VWGe2Si2 (space group P4/mmm), -1% biaxial strain in the (001) plane
functional: SevenNet-0 (machine-learned potential)
volume: 14 Å³/atom

CoRuSi2 (space group P4mm, no. 99), under 3 GPa pressure
functional: PET-MAD-S 1.6 (machine-learned potential)
volume: 12 Å³/atom

SnGe3S4 (space group C2/m, no. 12), (001) in-plane biaxial strain of -1%
functional: r2SCAN
volume: 21 Å³/atom

Bi5SbSe6 (space group P3m1, no. 156)
functional: GFN1-xTB (tight binding)
volume: 27 Å³/atom